Computed values

cubic BN, complex of C on the N site and S on the N site, spin-1/2 center with charge +1, near-Cs symmetry by PBEsol on HSE06 geometries => total boron spin population 0.20 electrons, total carbon spin population 0.26 electrons, total nitrogen spin population 0.46 electrons, total sulfur spin population 0.08 electrons